DFT results

## Hf4Co2NiPd (Pmm2, No. 25), 2 + 2 superlattice
DFT-PBEsol results
cell volume per atom: 16.0 Å³/atom

## Cu4Ge2TeSSe4 (Cm, No. 8), 2 + 2 superlattice
rSCAN results
cell volume per atom: 21.8 Å³/atom